First-principles data

| crystal | symmetry | system | theory | min. optical phonon freq. at Γ (imag. as negative) [1/cm] |
|---|---|---|---|---|
| rhombohedral ordered ScSi0.5Ge0.5S3 | R3 | with the lattice vectors of Sc2SiGeSe6 | MACE-MPA-0+D3(BJ) (machine-learned potential) | 86.59 |